Computed values

formula & space group & method & remark & result \\
\hline
Sr$_{2}$Pt$_{6}$BP & R$\bar{3}$m, No. 166 & r²SCAN & - & colour CIELAB (L*) 78; colour CIELAB (a*) 2; colour CIELAB (b*) 2; colour CIELAB (C*) 3 \\
Y$_{3}$Au$_{3}$Al$_{8}$ & C2/m, No. 12 & r²SCAN & metallic, and in good metals electrons carry most of the heat & bulk over shear modulus 2.01; longitudinal sound speed 4.95 km/s; transverse sound speed 2.71 km/s; mean sound speed 3.02 km/s; Debye temperature 337 K; minimum lattice thermal conductivity 0.81 W/(m K) \\
ScZn$_{2}$ & P6$_{3}$/mmc, No. 194 & r²SCAN & - & reflectance (450 nm) 42 %; reflectance (550 nm) 56 %; reflectance (633 nm) 58 %; reflectance (650 nm) 59 % \\
Sc2ZrCu3 & Cmmm & r²SCAN & - & field gradient Vzz (Sc) 0.63 ×10²¹ V/m²; field gradient's asymmetry (Sc) 0.48; quadrupole coupling size (Sc) 3.35 MHz; highest NQR line (Sc) 0.701 MHz; field gradient Vzz (Zr) -3.71 ×10²¹ V/m²; field gradient's asymmetry (Zr) 0.18 \\
YAuAl4 & Cmcm & r²SCAN & - & permittivity at 633 nm (ε1) -1.4; permittivity at 633 nm (ε2) 32 \\
C$_{12}$H$_{8}$Br$_{2}$CoN$_{4}$ & Pnnm, No. 58 & HSE06 & - & theoretical least direct gap 3.21 eV \\
Sc$_{4}$Ni$_{2}$Rh & R$\bar{3}$m, No. 166 & r²SCAN & - & elastic constant (C11) 158 GPa; elastic constant (C12) 68.0 GPa; elastic constant (C13) 72.8 GPa; elastic constant (C33) 132 GPa; elastic constant (C44) 60.8 GPa; elastic constant (C14) 21.0 GPa \\
Ba2LaRuO6 & R-3 & r²SCAN & - & density 6.46 g/cm³ \\
ZrAg2Zn3 & P4/mmm & r²SCAN & - & reflectance (450 nm) 42 %; reflectance (550 nm) 56 %; reflectance (633 nm) 71 %; reflectance (650 nm) 73 % \\
Zr$_{2}$Pt$_{2}$Au & P4/mbm, No. 127 & r²SCAN & - & mean Bader basin volume (Zr) 13.0 Å³; mean Bader basin volume (Pt) 22.3 Å³; mean Bader basin volume (Au) 23.5 Å³ \\
La$_{3}$Rh$_{2}$(CN)$_{2}$N & I4/mmm, No. 139 & r²SCAN & - & interband ε2 (3 eV) 11; interband ε2 (5 eV) 7.4 \\
Zr$_{4}$NiZn$_{3}$ & P4/mmm, No. 123 & r²SCAN & - & volume 17.9 Å³ per atom \\
Mg$_{14}$MnFeO$_{16}$ & Pmmm, No. 47 & r²SCAN & - & Neel temperature 143 K; mean field temperature 336 K; Curie Weiss temperature -327 K; magnon bandwidth 46 meV; fastest magnon speed 19 km/s \\
CaYRh$_{4}$Sn$_{2}$ & P$\bar{6}$m2, No. 187 & r²SCAN & - & bulk modulus 87 GPa \\
Ni3Ga2Al & P-3m1 & r²SCAN & - & electrons per atom (filled shells, Ni 3d) 8.9; band centre from the Fermi level (filled shells, Ni 3d) -2.26 eV; electrons per atom (filled shells, Ga 4s) 1.1; band centre from the Fermi level (filled shells, Ga 4s) -7.95 eV; electrons per atom (filled shells, Ga 4p) 2.5; band centre from the Fermi level (filled shells, Ga 4p) -4.71 eV \\
Y$_{3}$Ni$_{2}$Ga$_{2}$ & Pbcm, No. 57 & r²SCAN & - & nearest neighbours (Ni–Ga) 2.46 Å; nearest neighbours (Y–Ni) 2.78 Å; nearest neighbours (Y–Ga) 2.94 Å \\